Computed values

[r2SCAN on r2SCAN+rVV10 geometries] clean (110) surface of GaAs, C atom (bonded to H and 2 C) of intact adsorbed acetylacetone (enol), surface coverage 0.74 nm⁻² (remark: less sure, as electrons probably drifted into a level that the hole pulls down): q_Bader(C) with the core hole (hole charge included) = -1.25 e, Bader electrons gained by the adsorbate upon core-hole creation (overestimates the charge transfer) = 0.28
[r2SCAN+rVV10] α-cristobalite SiO2(101) surface with 4.9 single silanols/nm², etch step (*O)3Si(OCH3) + HF(g) → (*O)3SiF + CH3OH(g) (HF replacing OCH3), 1.63 nm² supercell: position of the slab's highest occupied electronic level after the step and loss of any gaseous product (vacuum level set to zero) = -8.24 eV, slab LUMO energy vs. vacuum after reaction, with any gas-phase product removed = -1.54 eV, dipole moment change Δμ_z per cell (z pointing out of the surface, after minus before the step, any volatile product removed) = -0.13 e Å
[LAK on r2SCAN geometries] a-InZnO (In:Zn = 1:2), In atom (neighbours O at 2.07, 2.09, 2.18, 2.21 and 2.28 Å; nearest metal Zn at 3.08 Å; 5.03 Å from the defect) at an O vacancy (charge +1; the missing O was bonded to 3 In and 2 Zn; nearest metals Zn at 1.8 Å, In at 2.2 Å, In at 2.4 Å, Zn at 2.5 Å and In at 2.7 Å) (remark: not checked against measurements; a learned potential made the glass; it may ionize in a larger cell; the isotropic part lacks core polarization; this form is never the stable one in HSE06): isotropic hyperfine interaction with the indium-115 nucleus = 32.3 MHz, ¹¹⁵In A-tensor principal value (smallest by absolute value) = 31.7 MHz, principal value of A(¹¹⁵In) with the second-largest magnitude = 32.0 MHz, largest-magnitude principal value of the ¹¹⁵In hyperfine tensor = 33.1 MHz
[rev-vdW-DF2 with HSE06 band edges] cubic strontium titanium trioxide (Pm-3m, cubic), La-for-Ti substitution (La_Ti), μ_i = μ_i(pure element) for every species (remark: not converged with the cell's size; not checked against measurements): midgap formation energy = 4.20 eV, most stable charge state with the Fermi level at midgap = -1 e